Relaxed structures from a DFT study of In on Ge's site next to In on Ge's site in Ge (Fd-3m)

They can include metastable forms and reference structures, such as a clean host or a free molecule. Learned potentials proposed many of the starting structures, and made any amorphous part.

A periodic cell (Ge214In2, charge -2), relaxed in HSE06:
216
Lattice="-16.9712 0.0001 0 -0.0001 16.9732 0 0 0 -16.9735" pbc="T T T"
Ge -16.268 0.701 -16.271
Ge -10.6 0.716 -16.263
Ge -4.954 0.708 -16.264
Ge -13.437 3.538 -16.265
Ge -7.787 3.53 -16.263
Ge -2.122 3.538 -16.266
Ge -4.968 6.345 -16.274
Ge -16.268 6.382 -16.27
Ge -10.609 6.367 -16.265
Ge -13.453 9.198 -16.27
Ge -7.772 9.198 -16.271
Ge -10.609 12.023 -16.266
Ge -13.416 14.87 -16.274
Ge -7.779 14.855 -16.263
Ge -2.173 9.118 -16.191
Ge -4.964 12.041 -16.243
Ge -16.188 12.076 -16.19
Ge -2.139 14.865 -16.243
Ge -12.024 2.123 -14.851
Ge -6.365 2.122 -14.85
Ge -0.706 2.122 -14.852
Ge -14.857 4.959 -14.859
Ge -9.194 4.953 -14.85
Ge -12.03 7.787 -14.859
Ge -6.362 7.779 -14.851
Ge -9.193 10.608 -14.852
Ge -14.849 16.264 -14.852
Ge -9.193 16.267 -14.85
Ge -3.538 4.95 -14.848
Ge -0.739 7.741 -14.813
Ge -14.811 10.64 -14.813
Ge -3.559 10.59 -14.838
Ge -12.021 13.44 -14.848
Ge -6.384 13.43 -14.833
Ge -0.689 13.461 -14.838
Ge -3.528 16.286 -14.833
Ge -16.268 9.198 -13.454
Ge -2.119 12.02 -13.453
Ge -13.437 0.707 -13.439
Ge -7.777 0.706 -13.437
Ge -2.123 0.723 -13.421
Ge -16.262 3.538 -13.439
Ge -10.609 3.538 -13.437
Ge -4.952 3.536 -13.436
Ge -2.116 6.328 -13.4
Ge -13.44 6.369 -13.441
Ge -7.778 6.366 -13.438
Ge -10.609 9.192 -13.439
Ge -4.968 9.201 -13.418
Ge -13.398 12.018 -13.4
Ge -7.795 12.024 -13.421
Ge -16.272 14.87 -13.418
Ge -10.606 14.853 -13.436
Ge -4.95 14.852 -13.439
Ge -14.848 2.123 -12.025
Ge -9.193 2.122 -12.023
Ge -3.539 2.128 -12.014
Ge -0.706 4.927 -12
Ge -12.024 4.954 -12.026
Ge -6.365 4.952 -12.024
Ge -14.857 7.787 -12.031
Ge -9.194 7.778 -12.025
Ge -3.538 7.776 -12.023
Ge -11.998 10.608 -12
Ge -6.381 10.607 -12.007
Ge -0.708 10.609 -12.029
Ge -14.846 13.44 -12.023
Ge -9.199 13.44 -12.014
Ge -3.531 13.433 -12.03
Ge -12.022 16.267 -12.024
Ge -6.363 16.265 -12.023
Ge -0.706 16.282 -12.007
Ge -16.261 0.716 -10.602
Ge -10.607 0.707 -10.608
Ge -4.951 0.705 -10.607
Ge -13.435 3.538 -10.61
Ge -7.778 3.536 -10.608
Ge -2.123 3.528 -10.601
Ge -16.262 6.367 -10.61
Ge -10.609 6.365 -10.61
Ge -4.952 6.364 -10.608
Ge -13.437 9.192 -10.61
Ge -7.787 9.191 -10.602
Ge -2.122 9.194 -10.61
Ge -16.264 12.023 -10.611
Ge -10.599 12.025 -10.601
Ge -4.95 12.023 -10.608
Ge -13.435 14.854 -10.608
Ge -7.776 14.853 -10.607
Ge -2.122 14.852 -10.609
Ge -12.022 2.122 -9.194
Ge -6.364 2.12 -9.192
Ge -0.705 2.129 -9.202
Ge -3.539 4.942 -9.2
Ge -14.848 4.953 -9.195
Ge -9.193 4.951 -9.194
Ge -12.024 7.778 -9.195
Ge -6.365 7.778 -9.194
Ge -0.706 7.78 -9.194
Ge -14.85 10.608 -9.194
Ge -9.2 10.607 -9.202
Ge -3.535 10.608 -9.192
Ge -12.013 13.44 -9.2
Ge -6.363 13.439 -9.192
Ge -0.707 13.437 -9.192
Ge -14.848 16.267 -9.195
Ge -9.191 16.266 -9.192
Ge -3.537 16.265 -9.193
Ge -13.435 0.706 -7.779
Ge -7.775 0.704 -7.776
Ge -2.122 0.73 -7.803
Ge -16.261 3.53 -7.788
Ge -10.607 3.536 -7.779
Ge -4.951 3.535 -7.777
Ge -2.123 6.349 -7.795
Ge -13.437 6.366 -7.779
Ge -7.777 6.364 -7.778
Ge -16.268 9.199 -7.773
Ge -10.6 9.191 -7.788
Ge -4.954 9.191 -7.78
Ge -13.419 12.024 -7.795
Ge -7.802 12.023 -7.803
Ge -2.121 12.022 -7.773
Ge -4.943 14.844 -7.771
Ge -16.261 14.855 -7.78
Ge -10.606 14.853 -7.777
Ge -14.848 2.122 -6.366
Ge -9.191 2.12 -6.365
Ge -3.537 2.12 -6.364
Ge -0.705 4.935 -6.381
Ge -12.022 4.952 -6.366
Ge -6.363 4.951 -6.364
Ge -14.849 7.779 -6.363
Ge -9.193 7.778 -6.366
Ge -3.528 7.761 -6.385
Ge -12.005 10.607 -6.382
Ge -6.402 10.614 -6.402
Ge -14.831 13.43 -6.385
Ge -9.191 13.439 -6.364
Ge -12.021 16.265 -6.364
Ge -6.36 16.262 -6.361
Ge -0.712 16.304 -6.403
Ge -0.709 10.611 -6.349
Ge -3.532 13.433 -6.348
Ge -16.261 0.708 -4.954
Ge -10.606 0.705 -4.952
Ge -13.434 3.536 -4.952
Ge -7.776 3.535 -4.952
Ge -2.122 3.536 -4.951
Ge -16.272 6.346 -4.969
Ge -10.606 6.364 -4.952
Ge -4.95 6.367 -4.951
Ge -13.416 9.202 -4.969
Ge -7.779 9.191 -4.954
Ge -2.139 9.17 -4.964
Ge -16.241 12.041 -4.964
Ge -10.607 12.024 -4.951
Ge -4.988 11.991 -4.989
Ge -13.437 14.852 -4.951
Ge -2.09 14.89 -4.989
Ge -4.943 0.699 -4.943
Ge -7.77 14.845 -4.943
Ge -0.689 7.766 -3.56
Ge -14.836 10.59 -3.56
Ge -3.612 10.556 -3.613
Ge -0.655 13.513 -3.612
Ge -12.013 2.128 -3.539
Ge -6.363 2.12 -3.538
Ge -0.707 2.12 -3.536
Ge -9.199 4.942 -3.539
Ge -14.846 4.951 -3.539
Ge -3.531 4.957 -3.532
Ge -12.021 7.776 -3.539
Ge -6.384 7.761 -3.528
Ge -9.191 10.608 -3.536
Ge -12.028 13.433 -3.532
Ge -6.347 13.433 -3.532
Ge -3.532 16.249 -3.532
Ge -14.831 16.286 -3.529
Ge -9.191 16.265 -3.538
Ge -16.188 9.117 -2.175
In -2.176 12.076 -2.175
Ge -13.419 0.723 -2.123
Ge -7.801 0.73 -2.122
Ge -2.121 0.701 -2.121
Ge -16.264 3.538 -2.122
Ge -10.599 3.528 -2.123
Ge -4.95 3.536 -2.122
Ge -13.398 6.328 -2.116
Ge -7.795 6.349 -2.123
Ge -2.119 6.381 -2.119
Ge -10.609 9.194 -2.122
Ge -4.964 9.17 -2.14
Ge -13.451 12.02 -2.119
Ge -7.772 12.022 -2.121
Ge -16.241 14.865 -2.14
Ge -10.607 14.852 -2.122
Ge -4.988 14.89 -2.09
Ge -14.85 2.122 -0.707
Ge -9.2 2.13 -0.706
Ge -3.535 2.12 -0.707
Ge -11.998 4.928 -0.707
Ge -6.381 4.935 -0.706
Ge -0.708 4.957 -0.708
Ge -14.811 7.741 -0.739
Ge -9.193 7.78 -0.706
Ge -3.559 7.766 -0.689
Ge -12.028 10.609 -0.708
Ge -6.348 10.611 -0.71
In -0.652 10.555 -0.654
Ge -9.191 13.437 -0.707
Ge -14.836 13.461 -0.689
Ge -3.612 13.514 -0.654
Ge -12.005 16.283 -0.706
Ge -6.402 16.303 -0.713
Ge -0.709 16.25 -0.71

A periodic cell (Ge214In2, charge -1, net moment 1 μB), relaxed in HSE06:
216
Lattice="-16.9712 0.0001 0 -0.0001 16.9732 0 0 0 -16.9735" pbc="T T T"
Ge -16.234 0.707 -16.298
Ge -10.6 0.707 -16.262
Ge -13.414 3.537 -16.288
Ge -7.802 3.539 -16.289
Ge -2.121 3.536 -16.26
Ge -16.261 6.368 -16.27
Ge -10.61 6.369 -16.272
Ge -4.95 6.395 -16.298
Ge -13.436 9.194 -16.271
Ge -7.779 9.2 -16.266
Ge -2.121 9.215 -16.288
Ge -16.26 12.02 -16.272
Ge -10.604 12.026 -16.267
Ge -4.95 12.03 -16.262
Ge -2.119 14.828 -16.289
Ge -13.43 14.852 -16.266
Ge -7.772 14.858 -16.26
Ge -4.938 0.72 -16.244
Ge -12.019 2.122 -14.853
Ge -0.663 2.113 -14.889
Ge -6.381 2.158 -14.869
Ge -14.818 4.951 -14.881
Ge -9.198 4.956 -14.857
Ge -3.545 4.995 -14.889
Ge -12.019 7.785 -14.856
Ge -6.367 7.783 -14.854
Ge -0.707 7.811 -14.881
Ge -14.845 10.611 -14.856
Ge -9.189 10.615 -14.852
Ge -3.536 10.611 -14.853
Ge -12.014 13.441 -14.852
Ge -0.701 13.432 -14.857
Ge -3.5 16.249 -14.869
Ge -14.846 16.263 -14.854
Ge -6.354 13.453 -14.841
Ge -9.177 16.277 -14.841
Ge -2.007 0.642 -13.503
Ge -16.227 3.545 -13.482
Ge -5.015 3.651 -13.503
Ge -2.112 6.403 -13.482
Ge -13.437 0.708 -13.436
Ge -7.756 0.72 -13.425
Ge -10.606 3.538 -13.438
Ge -13.431 6.37 -13.443
Ge -7.81 6.395 -13.438
Ge -16.259 9.199 -13.443
Ge -10.613 9.207 -13.442
Ge -4.949 9.193 -13.436
Ge -13.422 12.016 -13.442
Ge -7.774 12.03 -13.437
Ge -2.12 12.024 -13.438
Ge -16.234 14.82 -13.438
Ge -10.6 14.856 -13.437
Ge -4.938 14.874 -13.425
In -3.633 2.024 -12.12
Ge -0.642 5.016 -12.138
Ge -14.856 2.121 -12.023
Ge -9.191 2.124 -12.02
Ge -12.023 4.951 -12.024
Ge -6.402 4.995 -12.032
Ge -14.827 7.803 -12.026
Ge -9.214 7.801 -12.023
Ge -3.536 7.773 -12.023
Ge -12.016 10.613 -12.024
Ge -6.365 10.611 -12.023
Ge -0.707 10.607 -12.024
Ge -14.828 13.416 -12.023
Ge -9.206 13.424 -12.021
Ge -3.533 13.439 -12.02
Ge -6.381 16.249 -11.987
Ge -0.663 16.228 -12.032
Ge -12.019 16.265 -12.023
Ge -16.226 0.663 -10.599
Ge -10.606 0.707 -10.607
Ge -13.438 3.534 -10.611
Ge -7.772 3.537 -10.608
Ge -16.247 6.382 -10.644
Ge -10.609 6.366 -10.608
Ge -4.995 6.403 -10.599
Ge -13.423 9.207 -10.61
Ge -7.8 9.215 -10.608
Ge -2.124 9.192 -10.611
Ge -16.263 12.02 -10.608
Ge -10.612 12.018 -10.607
Ge -4.951 12.024 -10.607
Ge -13.414 14.83 -10.608
Ge -7.802 14.828 -10.605
Ge -2.121 14.858 -10.608
Ge -5.015 0.642 -10.494
In -2.024 3.634 -10.511
Ge -12.022 2.12 -9.193
Ge -14.872 4.938 -9.206
Ge -9.192 4.95 -9.195
Ge -12.029 7.775 -9.194
Ge -6.394 7.811 -9.193
Ge -0.72 7.757 -9.206
Ge -14.855 10.601 -9.194
Ge -9.206 10.615 -9.189
Ge -3.537 10.607 -9.193
Ge -12.015 13.424 -9.189
Ge -6.369 13.432 -9.188
Ge -0.708 13.438 -9.195
Ge -14.818 16.236 -9.193
Ge -9.198 16.261 -9.188
Ge -0.642 2.007 -9.129
Ge -6.402 2.113 -9.15
Ge -3.65 5.016 -9.129
Ge -3.545 16.228 -9.149
Ge -13.43 0.701 -7.775
Ge -16.247 3.5 -7.763
Ge -10.609 3.536 -7.778
Ge -13.451 6.354 -7.79
Ge -7.782 6.368 -7.777
Ge -2.157 6.382 -7.763
Ge -16.275 9.178 -7.79
Ge -10.614 9.19 -7.779
Ge -4.956 9.199 -7.775
Ge -13.44 12.016 -7.779
Ge -7.784 12.02 -7.775
Ge -2.121 12.02 -7.778
Ge -16.261 14.848 -7.777
Ge -10.609 14.846 -7.775
Ge -7.81 0.707 -7.75
Ge -2.112 0.663 -7.742
Ge -4.994 3.545 -7.742
Ge -4.95 14.82 -7.75
Ge -3.536 2.121 -6.371
Ge -0.72 4.938 -6.387
Ge -12.029 4.951 -6.37
Ge -14.856 7.773 -6.372
Ge -9.198 7.78 -6.365
Ge -12.025 10.605 -6.365
Ge -6.369 10.611 -6.36
Ge -0.707 10.601 -6.37
Ge -14.85 13.432 -6.365
Ge -9.192 13.438 -6.361
Ge -12.019 16.262 -6.36
Ge -6.367 16.263 -6.361
Ge -14.827 2.119 -6.342
Ge -9.214 2.121 -6.344
Ge -6.394 4.951 -6.334
Ge -3.539 7.803 -6.342
Ge -3.536 13.416 -6.344
Ge -0.707 16.236 -6.334
Ge -4.949 0.708 -4.952
Ge -2.124 3.534 -4.952
Ge -16.275 6.354 -4.966
Ge -10.614 6.365 -4.955
Ge -13.441 9.189 -4.956
Ge -7.783 9.193 -4.951
Ge -16.264 12.016 -4.955
Ge -10.609 12.021 -4.95
Ge -13.436 14.847 -4.951
Ge -16.259 0.702 -4.946
Ge -10.613 0.702 -4.937
Ge -13.423 3.534 -4.938
Ge -7.8 3.536 -4.93
Ge -4.956 6.37 -4.946
Ge -2.123 9.207 -4.938
Ge -4.955 12.016 -4.937
Ge -2.121 14.83 -4.93
Ge -7.779 14.852 -4.945
Ge -12.016 2.12 -3.531
Ge -6.365 2.122 -3.534
Ge -0.706 2.12 -3.537
Ge -14.855 4.951 -3.544
Ge -9.206 4.956 -3.53
Ge -3.537 4.951 -3.537
Ge -12.025 7.78 -3.539
Ge -6.368 7.785 -3.534
Ge -0.707 7.775 -3.544
Ge -14.849 10.605 -3.539
Ge -9.193 10.61 -3.535
Ge -3.537 10.613 -3.531
Ge -12.02 13.437 -3.535
Ge -6.365 13.441 -3.529
Ge -0.702 13.424 -3.53
Ge -14.845 16.262 -3.534
Ge -9.189 16.266 -3.529
Ge -3.536 16.265 -3.534
Ge -13.423 0.702 -2.128
Ge -7.774 0.707 -2.114
Ge -2.12 0.706 -2.121
Ge -16.263 3.536 -2.124
Ge -10.612 3.538 -2.127
Ge -4.951 3.538 -2.121
Ge -13.44 6.365 -2.129
Ge -7.784 6.369 -2.124
Ge -2.121 6.366 -2.124
Ge -16.264 9.19 -2.129
Ge -10.609 9.194 -2.123
Ge -4.955 9.207 -2.128
Ge -13.435 12.021 -2.123
Ge -7.779 12.026 -2.118
Ge -2.12 12.018 -2.127
Ge -16.26 14.847 -2.124
Ge -10.604 14.851 -2.118
Ge -4.95 14.856 -2.114
Ge -14.828 2.121 -0.728
Ge -9.206 2.123 -0.72
Ge -3.533 2.124 -0.705
Ge -0.708 4.949 -0.706
Ge -12.015 4.956 -0.72
Ge -6.369 4.956 -0.712
Ge -14.85 7.779 -0.713
Ge -9.192 7.784 -0.707
Ge -3.536 7.801 -0.728
Ge -12.02 10.61 -0.708
Ge -6.365 10.615 -0.703
Ge -0.702 10.615 -0.72
Ge -14.845 13.438 -0.707
Ge -9.188 13.442 -0.702
Ge -3.534 13.424 -0.72
Ge -12.014 16.266 -0.703
Ge -6.354 16.277 -0.691
Ge -0.701 16.261 -0.712

A periodic cell (Ge214In2), relaxed in HSE06:
216
Lattice="-16.9712 0.0001 0 -0.0001 16.9732 0 0 0 -16.9735" pbc="T T T"
Ge -16.206 0.647 -16.265
Ge -10.606 0.706 -16.264
Ge -13.433 3.532 -16.271
Ge -7.781 3.539 -16.264
Ge -16.262 6.367 -16.302
Ge -10.611 6.368 -16.267
Ge -5.01 6.423 -16.265
Ge -13.431 9.199 -16.269
Ge -7.804 9.219 -16.267
Ge -2.125 9.197 -16.271
Ge -16.261 12.019 -16.267
Ge -10.609 12.02 -16.264
Ge -4.951 12.023 -16.264
Ge -13.41 14.826 -16.267
Ge -7.791 14.839 -16.254
Ge -2.119 14.849 -16.264
Ge -5.005 0.652 -16.099
In -1.961 3.697 -16.105
Ge -12.021 2.119 -14.85
Ge -14.873 4.932 -14.87
Ge -12.032 7.773 -14.853
Ge -0.725 7.756 -14.87
Ge -14.856 10.597 -14.853
Ge -3.538 10.608 -14.85
Ge -0.651 1.955 -14.797
Ge -6.422 2.121 -14.791
Ge -9.196 4.953 -14.85
Ge -3.702 5.006 -14.796
Ge -6.403 7.82 -14.845
Ge -9.209 10.615 -14.845
Ge -12.015 13.421 -14.846
Ge -6.369 13.428 -14.843
Ge -0.705 13.433 -14.85
Ge -14.809 16.227 -14.845
Ge -3.536 16.208 -14.791
Ge -9.202 16.261 -14.843
Ge -2.12 0.647 -13.379
Ge -13.426 0.699 -13.432
Ge -7.819 0.701 -13.398
Ge -16.262 3.5 -13.436
Ge -10.611 3.536 -13.435
Ge -5.01 3.537 -13.38
Ge -13.455 6.353 -13.449
Ge -7.786 6.37 -13.433
Ge -2.157 6.367 -13.435
Ge -16.276 9.174 -13.449
Ge -10.618 9.189 -13.438
Ge -4.958 9.203 -13.432
Ge -13.44 12.012 -13.438
Ge -7.787 12.019 -13.431
Ge -2.121 12.019 -13.435
Ge -16.259 14.843 -13.433
Ge -10.61 14.843 -13.431
Ge -4.956 14.811 -13.398
Ge -14.837 2.11 -12.01
Ge -9.218 2.123 -11.997
Ge -3.538 2.119 -12.02
Ge -12.032 4.949 -12.03
Ge -0.725 4.932 -12.047
Ge -6.403 4.958 -11.982
Ge -14.858 7.772 -12.031
Ge -9.203 7.781 -12.022
Ge -3.548 7.792 -12.01
Ge -12.025 10.604 -12.022
Ge -6.37 10.612 -12.014
Ge -0.708 10.597 -12.03
Ge -14.848 13.427 -12.022
Ge -9.192 13.437 -12.015
Ge -3.535 13.412 -11.997
Ge -0.7 16.227 -11.982
Ge -12.017 16.26 -12.014
Ge -6.368 16.262 -12.015
Ge -16.259 0.699 -10.599
Ge -10.613 0.701 -10.592
Ge -4.952 0.705 -10.604
Ge -13.431 3.534 -10.604
Ge -7.803 3.536 -10.583
Ge -2.125 3.532 -10.606
Ge -16.276 6.353 -10.629
Ge -10.618 6.365 -10.614
Ge -4.958 6.37 -10.599
Ge -13.441 9.188 -10.614
Ge -7.786 9.194 -10.608
Ge -2.124 9.199 -10.604
Ge -16.264 12.012 -10.614
Ge -10.609 12.021 -10.607
Ge -4.956 12.017 -10.592
Ge -13.435 14.844 -10.608
Ge -2.122 14.826 -10.583
Ge -7.779 14.851 -10.598
Ge -12.018 2.12 -9.191
Ge -6.366 2.122 -9.19
Ge -0.705 2.119 -9.194
Ge -14.856 4.949 -9.205
Ge -9.209 4.957 -9.188
Ge -3.538 4.952 -9.194
Ge -12.025 7.781 -9.198
Ge -6.37 7.788 -9.19
Ge -0.708 7.773 -9.205
Ge -14.848 10.604 -9.198
Ge -9.194 10.611 -9.192
Ge -3.538 10.611 -9.191
Ge -12.018 13.436 -9.192
Ge -6.363 13.442 -9.183
Ge -0.7 13.421 -9.188
Ge -14.841 16.26 -9.19
Ge -9.187 16.267 -9.183
Ge -3.535 16.264 -9.19
Ge -13.419 0.701 -7.786
Ge -7.771 0.709 -7.768
Ge -2.119 0.706 -7.779
Ge -16.261 3.536 -7.784
Ge -10.609 3.539 -7.782
Ge -4.951 3.539 -7.779
Ge -13.44 6.365 -7.791
Ge -7.787 6.372 -7.783
Ge -2.121 6.368 -7.784
Ge -16.264 9.189 -7.791
Ge -10.609 9.195 -7.782
Ge -4.956 9.21 -7.786
Ge -13.434 12.021 -7.782
Ge -7.779 12.027 -7.775
Ge -2.119 12.02 -7.782
Ge -16.257 14.843 -7.783
Ge -10.602 14.851 -7.775
Ge -4.948 14.859 -7.768
Ge -14.824 2.123 -6.39
Ge -9.197 2.125 -6.37
Ge -3.531 2.126 -6.367
Ge -12.015 4.957 -6.381
Ge -6.369 4.96 -6.374
Ge -0.705 4.953 -6.369
Ge -14.848 7.781 -6.376
Ge -9.192 7.787 -6.365
Ge -3.534 7.805 -6.39
Ge -12.018 10.611 -6.366
Ge -6.363 10.62 -6.36
Ge -0.7 10.615 -6.382
Ge -14.842 13.437 -6.365
Ge -9.186 13.443 -6.359
Ge -3.533 13.433 -6.37
Ge -12.009 16.267 -6.36
Ge -0.698 16.261 -6.374
Ge -6.352 16.278 -6.345
Ge -16.225 0.701 -4.991
Ge -13.41 3.536 -4.976
Ge -7.791 3.549 -4.963
Ge -2.118 3.539 -4.953
Ge -16.259 6.37 -4.959
Ge -10.61 6.372 -4.959
Ge -4.956 6.404 -4.991
Ge -13.435 9.194 -4.958
Ge -7.779 9.205 -4.952
Ge -2.122 9.219 -4.976
Ge -16.257 12.019 -4.959
Ge -10.602 12.027 -4.952
Ge -2.109 14.839 -4.963
Ge -13.425 14.851 -4.952
Ge -10.595 0.709 -4.944
Ge -4.931 0.726 -4.927
Ge -4.948 12.034 -4.944
Ge -7.77 14.86 -4.942
Ge -0.646 2.121 -3.594
Ge -14.809 4.958 -3.575
Ge -3.536 5.011 -3.594
Ge -0.7 7.82 -3.575
Ge -12.017 2.122 -3.539
Ge -6.365 2.158 -3.538
Ge -9.202 4.96 -3.541
Ge -12.017 7.788 -3.543
Ge -6.368 7.788 -3.541
Ge -14.841 10.612 -3.543
Ge -9.187 10.62 -3.536
Ge -3.535 10.613 -3.539
Ge -12.009 13.442 -3.536
Ge -0.698 13.428 -3.541
Ge -6.352 13.458 -3.524
Ge -14.841 16.262 -3.541
Ge -9.172 16.278 -3.524
Ge -3.499 16.264 -3.538
Ge -1.954 0.652 -2.177
Ge -16.206 3.537 -2.182
Ge -5.005 3.703 -2.177
Ge -2.12 6.423 -2.182
Ge -13.431 0.705 -2.124
Ge -7.754 0.726 -2.103
Ge -10.606 3.539 -2.123
Ge -13.426 6.37 -2.131
Ge -7.819 6.404 -2.129
Ge -16.259 9.203 -2.131
Ge -10.613 9.21 -2.128
Ge -4.952 9.198 -2.124
Ge -13.419 12.017 -2.128
Ge -7.771 12.034 -2.12
Ge -2.119 12.023 -2.123
Ge -16.225 14.811 -2.129
Ge -10.595 14.859 -2.12
Ge -4.931 14.875 -2.103
In -3.695 1.961 -0.868
Ge -0.651 5.006 -0.874
Ge -14.847 2.119 -0.71
Ge -9.195 2.126 -0.703
Ge -12.021 4.952 -0.71
Ge -6.422 5.011 -0.708
Ge -14.837 7.792 -0.72
Ge -9.218 7.805 -0.706
Ge -3.538 7.782 -0.71
Ge -12.018 10.611 -0.71
Ge -6.366 10.613 -0.707
Ge -0.705 10.608 -0.71
Ge -14.824 13.412 -0.706
Ge -9.197 13.433 -0.704
Ge -3.531 13.435 -0.703
Ge -0.646 16.208 -0.708
Ge -12.017 16.264 -0.707
Ge -6.366 16.265 -0.671
